Task: estimate the RPBE result for Cu substituting for Al at the Σ5 (310)[001] symmetric tilt grain boundary in θ-CuAl2 (solute coverage 1.1 atoms/nm²) (remark: not checked against measurements; may include another fault beside the boundary).
Answer: E_seg (best site, relative to the matching site in bulk CuAl2, negative if bound) -0.52 eV

Task: estimate the rev-vdW-DF2 with HSE06 band edges result for interstitial Cl in ScAl7N8 (Cm) (an ordered alloy, with the pure elements as reservoirs) (remark: a lower state may be missing; not converged with the cell's size; not checked against measurements).
Answer: preferred defect charge q with the electron chemical potential at mid-gap 1 e

Task: estimate the HSE result for the Sc_Al defect in rhombohedral perovskite LaAlO3 (charge-state-specific ground-state geometry) (remark: not checked against measurements).
Answer: transition level ε(+/0) measured from the VBM 0.11 eV

Q: What does rev-vdW-DF2 with spin-orbit coupling give for an antiparallel CdI2 homobilayer with the stacking sequence AbC AcB (stacking sequence read from the bottom up, capital letters denote anions) (remark: not checked against measurements)?
A: The VBM at Γ relative to the vacuum level above is -6.052 eV, the fraction of the VBM state localized on layer 1 from the bottom is 57 %, the fraction of the VBM state localized on layer 2 from the bottom is 43 %, the CBM at M vs. vacuum (top surface) is -4.152 eV, the layer 1 contribution to the CBM (layers counted from the bottom) is 38 % and the layer 2 contribution to the CBM (layers counted from the bottom) is 62 %.